Simulation summary

Calculations on a magnesium dopant on a silicon site next to the lithium interstitial in quartz (SiO2) [P3221, no. 154] (most stable configuration of each charge state) with HSEsol (remark: the spin is unsure; the supercell may bias an open shell's anisotropy; not checked against measurements) yield a slope of the formation energy with tensile biaxial strain in the (001) plane (charge +1, Fermi level at the valence band top) of -82 meV/%, a slope of the formation energy with tensile strain under uniaxial stress along [100] (charge +1, Fermi level at the valence band top, minimum over orientations) of -58 meV/% and a slope of the formation energy with tensile strain under uniaxial stress along [100] (charge +1, Fermi level at the valence band top, maximum over orientations) of 6 meV/%.

Calculations on a magnesium dopant on an aluminum site next to an aluminum-site vacancy in alpha-Al2O3 (most stable configuration of each charge state) with hybrid DFT (HSE06) (remark: the pair may not be bound; the supercell may bias an open shell's anisotropy; not checked against measurements) yield a slope of the formation energy with tensile biaxial strain in the (001) plane (charge -2, Fermi level at the valence band top) of -340 meV/%, a slope of the formation energy with tensile strain under uniaxial stress along [100] (charge -2, Fermi level at the valence band top, minimum over orientations) of -145 meV/% and a slope of the formation energy with tensile strain under uniaxial stress along [100] (charge -2, Fermi level at the valence band top, maximum over orientations) of -100 meV/%.